Sn₇Si₃ (Imm2), ε_biax = -2% in the (001) plane / PET-OMAD-S (machine-learned potential) / volume 23.5 Å³/atom